Simulation summary

harmonic transition-state theory on RPBE//rev-vdW-DF2 predicts that the reaction IrF6* → IrF5* + F* on Ir(211) precovered with 3.7 Al per nm² (1.09 nm² cell) (remark: the surface itself rearranges; may be too fast, as any rise to the separated fragments isn't counted) has a log10 of the reaction probability per collision from the gas (300 °C) of 0.0.
harmonic transition-state theory on r²SCAN+rVV10//rev-vdW-DF2 predicts that the reaction HCOOH* → CHOH* + O* on Ru(101̄5) precovered with 0.6 p-cymene per nm² (1.69 nm² cell, cymene: p-cymene) (remark: the same calculation in rev-vdW-DF2 missed its lab check on clean surfaces' barriers; the barrier may be far too high, as the path may not begin at the reactant's lowest pose; the search may have missed a lower arrangement of the layer; any barrier to entering the layer is left out) has a log10 of the reaction probability per collision from the gas (300 °C, if the layer doesn't block it) of 0.0.
harmonic transition-state theory on r²SCAN+rVV10//rev-vdW-DF2 gives the reaction Co(iPr-amd)2* → Co(CH3CH(CH3)NC(CH2)NCH(CH3)CH3)(iPr-amd)* + H* on Si-terminated CoSi2(111) precovered with 4.0 I per nm² (1.49 nm² cell, iPr-amd: N,N'-diisopropylacetamidinate) (remark: the same calculation in rev-vdW-DF2 missed its lab check on clean surfaces' barriers; any barrier to entering the layer is left out; may be too fast, as any rise to the separated fragments isn't counted; may be bound too weakly, as this method favours another spin) a log10 of the reaction probability per collision from the gas (300 °C, if the layer doesn't block it) of -13.0.
harmonic transition-state theory on optB88-vdW//rev-vdW-DF2 predicts that the reaction Rh(C2H4)2(acac)* → Rh(CH3C(O)CHC(CH2)O)(C2H4)2* + H* on Rh(211) precovered with 11.2 H per nm² (1.78 nm² cell, acac: acetylacetonate) (remark: the same calculation in rev-vdW-DF2 missed its lab check on clean surfaces' barriers; any barrier to entering the layer is left out; may be too fast, as any rise to the separated fragments isn't counted) has a log10 of the reaction probability per collision from the gas (300 °C, if the layer doesn't block it) of 0.0.
harmonic transition-state theory on rev-vdW-DF2 gives the surface reaction CH₃OH_ads → CH₃O_ads + H_ads on Mo(110) with 6.2 × 10¹⁴ cm⁻² of preadsorbed I (1.12 nm² surface supercell) (remark: this method missed its lab check on clean surfaces' barriers; any barrier to entering the layer is left out) a log10 of the reaction probability per collision from the gas (300 °C, if the layer doesn't block it) of -1.2.
harmonic transition-state theory on RPBE//rev-vdW-DF2 gives the reaction SiI3OC(CH3)(CHC(CH3)(O))* → SiI2OC(CH3)(CHC(CH3)(O))* + I* on Ni/Si-terminated NiSi(010) (axes b < a < c) (remark: the barrier may be too low, as DFT didn't follow the whole path; it probably has a faster way to split; may include a sideways shift of the top layer, which this method favours) a log10 of the reaction probability per collision from the gas (300 °C) of -7.8.
harmonic transition-state theory on optB88-vdW//rev-vdW-DF2 gives TaI₅* → TaI₄* + I* on Al-terminated Al₃Ta(110) with 17.2 Al/nm² preadsorbed (1.4 nm² surface supercell) (remark: the same calculation in rev-vdW-DF2 missed its lab check on clean surfaces' barriers; may be too fast, as any rise to the separated fragments isn't counted) a log10 of the reaction probability per collision from the gas (300 °C) of 0.0.
harmonic transition-state theory on RPBE//rev-vdW-DF2 gives the reaction AlH2(Cp)* → AlH(Cp)* + H* on Al/Ru-terminated RuAl(110) a log10 of the reaction probability per collision from the gas (300 °C) of 0.0.
harmonic transition-state theory on rev-vdW-DF2 gives Si₃H₈(a) → SiH₃SiH₂SiH₂(a) + H(a) on Si-terminated t-WSi₂(112) predosed to a coverage of 6.4 Br atoms/nm² (1.24 nm² surface supercell) (remark: this method missed its lab check on clean surfaces' barriers; the layer has a lower arrangement that the search missed; the surface itself rearranges; the layer rearranges into a higher form than its reference, and a lower one may exist; the saddle is mainly another motion than the bond's breaking) a log10 of the reaction probability per collision from the gas (300 °C, if the layer doesn't block it) of -11.0.
harmonic transition-state theory on rev-vdW-DF2 predicts that the decomposition of adsorbed MoCl₅ to adsorbed MoCl₄ and adsorbed Cl on silicon-terminated tetragonal MoSi₂(112) with 6.5 preadsorbed chlorine atoms per square nanometer (1.24 nm² surface supercell) (remark: this method missed its lab check on clean surfaces' barriers; the barrier may be far too high, as the path may not begin at the reactant's lowest pose; the saddle has no imaginary mode on a rigid slab; the surface itself rearranges; the layer rearranges into a higher form than its reference, and a lower one may exist; may include a further rebuilding of the surface; the saddle is mainly another motion than the bond's breaking; may be too fast, as any rise to the separated fragments isn't counted; further bonds break past the saddle) has a log10 of the reaction probability per collision from the gas (300 °C, if the layer doesn't block it) of -11.6.
harmonic transition-state theory on rev-vdW-DF2 gives the elementary step Al(C₂H₅)₃* → Al(C₂H₅)₂* + C₂H₅* on NiAl(110) (Al/Ni termination) precovered with 1.2 N,N'-diisopropylacetamidinate per nm² (1.64 nm² cell, iPr-amd: N,N'-diisopropylacetamidinate) (remark: this method missed its lab check on clean surfaces' barriers; an earlier saddle may be higher; may be too fast, as any rise to the separated fragments isn't counted) a log10 of the reaction probability per collision from the gas (300 °C, if the layer doesn't block it) of -4.6.
harmonic transition-state theory on optB88-vdW//rev-vdW-DF2 predicts that the reaction Cu(hfac)2* → Cu(hfac)* + hfac* on Al-terminated θ-CuAl2(001) precovered with 1.6 CH3CH(CH2)CH3 per nm² (1.83 nm² cell, hfac: hexafluoroacetylacetonate) (remark: the same calculation in rev-vdW-DF2 missed its lab check on clean surfaces' barriers; the layer has a lower arrangement that the search missed; the saddle has no imaginary mode on a rigid slab; the surface itself rearranges; may be too fast, as any rise to the separated fragments isn't counted) has a log10 of the reaction probability per collision from the gas (300 °C, if the layer doesn't block it) of 0.0.